{"compound": "three-coordinate oxygen vacancy neighboring magnesium in the polar HfO2 polymorph at a relative chemical potential Δμ(O) of −4.5 eV", "method": "VASP (PBEsol, Makov-Payne)", "remark": "Fermi level 2 eV below the conduction edge", "formation energy E_f [eV]": 2.00}